{"formula": "CrMoPd8", "sg": "P4/m", "xc": "r2SCAN+rVV10", "remark": "not the ground state", "formation energy from the elements [eV/atom]": -0.10}
{"formula": "Ag2Ba4CoCuN2", "sg": "I4/mmm", "xc": "SevenNet-l3i5 (machine-learned potential)", "formation energy from the elements [eV/atom]": -0.29}
{"formula": "MgLa2SiO6", "sg": "R-3", "xc": "DFT-PBEsol", "formation energy from the elements [eV/atom]": -3.31}
{"formula": "BiO4Rb2Sb", "sg": "C2", "xc": "r2SCAN+D3(BJ)-ATM", "remark": "doubtful: it includes the strain energy of another functional's geometry", "formation energy from the elements [eV/atom]": -1.58}